When the recoil ejection of F from the surface of amorphous Al2O3 with fluorine, reconstructed (T = 0 K, cell area A = 1.11 nm², E_recoil = 9.44 eV, outward and ⊥ surface, F bound to 2 substrate Al atoms, height −1.58 Å relative to the topmost atom, single trajectory) is calculated with r2SCAN molecular dynamics (remark: a learned potential made the glass), the force pulling the F back (at 5.63 fs) is 3.68 eV/Å, the force pulling the F back (at 11.9 fs) is 3.73 eV/Å, the force pulling the F back (at 17.93 fs) is 3.09 eV/Å, the force pulling the F back (at 26.36 fs) is 2.20 eV/Å, the force pulling the F back (at 36.29 fs) is 1.36 eV/Å and the force pulling the F back (at 47.66 fs) is 0.82 eV/Å.
We ran GGA-PBEsol on RP-structured Sr5Sn4O13 (stress-free, space group Cmc21) (remark: not checked against measurements) and found that its lowest zone-center optical phonon (44-atom cell, no LO-TO splitting) is 55 cm-1 and its highest zone-center optical phonon (44-atom cell, no LO-TO splitting) is 713 cm-1.
When Co substituting for Al at the coincidence interface of NiAl(110) with O-terminated α-quartz SiO2(0001) (one solute atom per 1.74 nm², matched at 15:8 surface cells, rotated by 30°, SiO2 strained by 2.9% and 0.8%) is calculated with r²SCAN (remark: not checked against measurements; an idealized interface, with no sites tried inside the SiO2; the partner has distorted), the segregation energy from a substitutional site in bulk NiAl (negative if bound) (most stable site) is -0.21 eV.
We ran r2SCAN + one-dimensional multiphonon theory with HSE06 coupling on Sn on In's site next to a vacancy of In in bixbyite In2O3 [Ia-3] (on the In site with 6 O neighbours at a mean 2.18 Å and the In site with 6 O neighbours at a mean 2.19 Å, net spin 1 μB at charge -1 and 0 μB at charge -2, in a metastable form at charge -2) (remark: one charge is never the lowest (negative U); the host also self-traps holes; from an extrapolated curve; other routes probably dominate; such values missed their lab check badly, and real capture can be far faster) and found that its direct multiphonon capture cross-section at 300 K (hole capture at charge -2) is 6.9e-15 cm².
We ran HSE on a Re atom occupying a Zn lattice site (ReZn) in ZnMgO2 [No. 26] (alloy with an ordered atomic arrangement) and found that its emission width at 300 K (hole capture at charge +2) is 0.70 eV.
When a C atom (in CH2; bonded to 2 H, and to 2 Si of the surface) of reacted CH2 (inserted into a surface Si-Si bond) on OH/H-terminated Si(100)-(2×1) (one of each per dimer, all OH on the same side of the dimer row) (adsorbed at a surface density of 0.85 × 10¹⁴ per cm²) is calculated with r2SCAN on r2SCAN+rVV10 geometries (remark: the surface is metastable, as it has a lower form; other products may be lower), the Bader charge of C (ground state) is -1.27 e, the Bader charge of C (with the core hole, counting its charge) is -1.66 e and the adsorbate's gain of Bader electrons with the core hole (which overstates the charge transfer) is 0.44.
When gaseous FeCp(NH2) (name: amido(cyclopentadienyl)iron) is calculated with binary-encounter-Bethe (BEB) theory on G0W0 levels//ωB97X-D3(BJ) (remark: not checked against measurements), the total electron-impact ionization cross section at 8 eV is 0.0275 Å², the total electron-impact ionization cross section at 10 eV is 0.652 Å², the total electron-impact ionization cross section at 12 eV is 1.66 Å², the total electron-impact ionization cross section at 15 eV is 3.64 Å², the total electron-impact ionization cross section at 20 eV is 7.38 Å² and the total electron-impact ionization cross section at 30 eV is 12.9 Å².
When a C-on-Si antisite defect complexed with a F atom occupying a C lattice site (CSi–FC) in 4H-silicon carbide (at the h site of Si and the k site of C, spin moment 1 μB in charge state +2 and 0 μB in charge state +1) is calculated with r²SCAN (remark: may be a broken-symmetry spin state; other motions may carry the capture; one vibration describes it poorly; such barriers missed their lab check, and real ones can be far lower), the Marcus capture barrier (electron capture at charge +2) is 0.47 eV.
We ran LAK with a full core hole on r2SCAN geometries on an O atom (neighbours Ga at 1.83 Å (which has 4 O), Ga at 1.84 Å (4 O), In at 2.27 Å (6 O)) in amorphous indium gallium zinc oxide with an atomic ratio of In:Ga:Zn = 2:2:1 (melt-quench model no. 8, without defects, 1 eV smearing, energy calibration from the experimental ZnO peak position) (remark: not checked against measurements; a learned potential made the glass) and found that its peak cross-section of the O K-edge absorption (1st of 4 peaks) is 0.78 Mb, its peak cross-section of the O K-edge absorption (2nd of 4 peaks) is 0.87 Mb, its peak cross-section of the O K-edge absorption (3rd of 4 peaks) is 0.81 Mb and its peak cross-section of the O K-edge absorption (4th of 4 peaks) is 0.43 Mb.
When CH3CHCH on Al/Cu-terminated θ-CuAl2(101) is calculated with optB88-vdW//rev-vdW-DF2 (remark: the same calculation in rev-vdW-DF2 missed its lab check), the formation energy (against CH4(g) and H2(g)) is 2.39 eV.
When a B atom occupying a Mg lattice site complexed with a Sc atom occupying a Mg lattice site (BMg–ScMg) in rocksalt magnesium oxide (charge +1, spin 1/2, about Cs symmetry, nucleus: O with 1 B at 1.54 Å and 5 Mg at 2.10 to 2.38 Å, 1.54 Å from the atom with the most spin) is calculated with r2SCAN on HSE06 geometries (remark: in a test radical the isotropic part was over 25% off the all-electron value), the isotropic ¹⁷O hyperfine coupling a is -72.3 MHz and the axial ¹⁷O hyperfine coupling b (A∥ = a + 2b) is -6.58 MHz.
We ran r²SCAN on polar orthorhombic (Pca21) Hf0.5Zr0.5O2 with Sr on 6.25% of the cation sites and compensating vacancies on 3.12% of the O sites ((111) film, 0% biaxial strain, Hf15Zr15Sr2O62 SQS cell, homogeneous polarization switching with polar and spacer layers interchanged) (remark: the same calculation in r2SCAN+rVV10 missed its lab check; real films switch at far lower fields) and found that its intrinsic coercive field from the path's steepest slope (forward) is 5.8 MV/cm and its intrinsic coercive field from the path's steepest slope (backward) is 2.1 MV/cm.
When Ir on Ti's site in tetragonal SrTiO3 [I4/mcm] (charge 0, spin 1/2, about C1 symmetry, nucleus: Ir with 6 O at 1.95 to 2.01 Å, part of the defect and with the most spin) is calculated with PBEsol on HSE06 geometries (remark: transition-metal guests' couplings missed their lab check; much of the isotropic part may be the PAW potential's error; the PAW potential made test molecules' isotropic parts too large; some of the distortion may be the host's own; the orbital term is left out, and may be large; the isotropic part lacks core polarization), the isotropic ¹⁹³Ir hyperfine coupling a is -48.1 MHz.
When a Ca atom occupying a Ga lattice site complexed with a S atom occupying a N lattice site (CaGa–SN) in hexagonal gallium nitride (charge +1, spin 1/2, about Cs symmetry, nucleus: N with 3 Ga at 1.95 to 2.02 Å and 1 Ca at 2.22 Å, with the most spin) is calculated with PBEsol on HSE06 geometries, the isotropic ¹⁴N hyperfine coupling a is 14.2 MHz, the axial ¹⁴N hyperfine coupling b (A∥ = a + 2b) is 19.9 MHz, the quadrupole coupling eQVzz/h of ¹⁴N is 0.57 MHz and the net spin on the atom (in its Voronoi cell) is 0.427 electrons.
When a P atom occupying a Se lattice site complexed with a Ta atom occupying a W lattice site (PSe–TaW) in 2H-tungsten diselenide [No. 194] (2H polytype, at the measured lattice, charge 0, Cs symmetry, local vibrational mode: the 2nd highest of 3) is calculated with GGA-PBEsol, the harmonic wavenumber is 352 cm-1.
We ran HSE06 on r2SCAN geometries on an O atom (bonded to 3 In and 1 Zn; 2.85 Å from the defect) at an O vacancy (charge +2; the missing O was bonded to 1 In and 3 Zn; nearest metals Zn at 2.3 Å, In at 2.3 Å, Zn at 2.6 Å, Zn at 2.7 Å and Zn at 2.7 Å) in indium zinc oxide (amorphous, 1 In per 3 Zn) (remark: such values missed their lab check; a learned potential made the glass) and found that its quadrupole coupling C_Q of ¹⁷O is 3.53 MHz.